Sr2Bi2O4BrCl (Amm2), -2.25% biaxial strain in the (001) plane
functional: DFT (PBE)
unit-cell parameter a: 5.577 Å
b-axis lattice constant: 5.697 Å
length of lattice vector c: 13.21 Å
ρ: 6.111 g/cm^3
mean nearest-neighbour distance: 2.489 Å
shortest Sr nearest-neighbour distance: 2.478 Å

GaAl2N2As (I-4m2)
functional: DFT-LDA
unit-cell parameter a: 3.374 Å
length of lattice vector c: 14.54 Å
ρ: 4.547 g/cm^3
mean nearest-neighbour distance: 2.016 Å